First-principles data

1. 4-atom Cu nanocluster on adsorbate-free beta-Si₃N₄(0001), lowest-energy isomer identified, without surface reaction: PBEsol (remark: the same calculation in r2SCAN+rVV10 missed its lab check; the surface is metastable, as it has a lower form) average adatom–adatom binding energy per atom of the cluster, isolated-adatom reference (positive = attractive) 0.20 eV, ΔE for detaching one adatom to infinite separation on the surface 0.54 eV, formation energy per atom relative to the bulk metal 0.27 eV, E_bind per atom, free-atom reference (positive = stable) 3.81 eV, energy required to break up into separate 2- and 2-atom clusters on the surface 0.36 eV
2. additional ruthenium atom in the amorphous Si₃N₄ matrix, defect charge 0, ensemble average over cells: r2SCAN (remark: a learned potential made the glass) q_Bader(Ru) at the migration saddle -0.23 e, M_tot at the migration TS 1.5 μB, distance from Ru to its nearest atom at the transition state of migration 2.00 Å, E_strain of the glass (transition state of migration) 3.53 eV